PET-OMat-S (machine-learned potential) run on C3Ge2Sn5 in R3m finished: E_form = 0.6 eV atom⁻¹
AM05 run on S2V in Pbcn (remark: doubtful: it includes the strain energy of another functional's geometry) finished: E_form = -0.9 eV atom⁻¹
LDA run on Ir2NbO8Ru in Imm2 finished: E_form = -1.8 eV atom⁻¹
PBE+U run on CdF12Ni3Rb4 in R-3m finished: E_form = -2.7 eV atom⁻¹
vdW-DF run on AuS2Sb in R3m finished: E_form = -0.1 eV atom⁻¹
LAK run on TaVCrC in P-3m1 (remark: doubtful: it includes the strain energy of another functional's geometry) finished: E_form = 0.1 eV atom⁻¹
PBE run on La3Si2 in P4/mbm (remark: doubtful: it includes the strain energy of another functional's geometry) finished: E_form = -0.6 eV atom⁻¹
PET-MAD-S 1.6 (machine-learned potential) run on Be4SSe4Sn in Imm2 finished: E_form = -0.7 eV atom⁻¹
LDA run on NiAg in R-3m finished: E_form = 0.3 eV atom⁻¹
PBE+U run on NdCrTeO6 in P-31c finished: E_form = -2.5 eV atom⁻¹
LDA run on ordered Hg0.5Zn0.5Se0.5Te0.5 in R3m finished: E_form = -0.3 eV atom⁻¹
r2SCAN run on NiPdSi2 in P2_1/m (remark: doubtful: it includes the strain energy of another functional's geometry) finished: E_form = -0.5 eV atom⁻¹